Calculated properties

crystal & case & theory & remark & ¹⁷O quadrupole coupling constant (C_Q) [MHz] & asymmetry parameter of the nuclear quadrupole interaction \\
\hline
InGaZnO4 in a low-density amorphous state at 4.75 g/cm³ & O atom (bonded to 2 Ga and 1 Zn; 3.35 Å from the defect) at an O vacancy (charge +2; the missing O was bonded to 2 In and 2 Zn; nearest metals Zn at 1.9 Å, Zn at 2.3 Å, In at 2.3 Å, In at 3.0 Å and Zn at 3.3 Å) & DFT-r2SCAN & such values missed their lab check; a learned potential made the glass; the structure isn't a minimum in HSE06; includes a lasting rearrangement of the glass & 3.87 & 0.47 \\